Formula; Symmetry; Functional; Mean electron effective mass [electron masses]
ordered Sr3As0.5P1.5; P21/c; r²SCAN+rVV10; 0.25
BaTi2(P2O7)2; C2/c; r²SCAN+U; 6.30
As3 La1 S6; P21/m; r²SCAN+rVV10; 0.53
Li1 O6 Sb1 Te1; P-31c; DFT-r2SCAN; 0.45
C11H12N2O3S; P-1; r²SCAN+rVV10; 6.00
Fe1 Mn3 O8 Rb1; Cm; r²SCAN+U; 6.00
Br5 Mg1 Mn1 Na1; C2/c; r²SCAN+U+rVV10; 0.41
Cr2 Mn3 O24 P6 V1; P1; r²SCAN+U; 1.80
C5H6Cl2HgI2N2; P-1; r²SCAN+rVV10; 1.70
ordered Cd0.5Zn0.5O; P-4m2; DFT-r2SCAN; 0.11
Ba2LuNpO6; Fm-3m; DFT-r2SCAN; 26.00
Ba1 Mn2 O8 V2; I41/acd; r²SCAN+U; 21.00
C14H14N2O6Sn; C2/c; r²SCAN+rVV10; 29.00
Ba3MgSi2; Ibam; DFT-r2SCAN; 0.33
CsAlTe2; C2/c; r²SCAN+rVV10; 0.72
Ce1 La1 Rb2 S4; P2/m; r²SCAN+rVV10; 2.40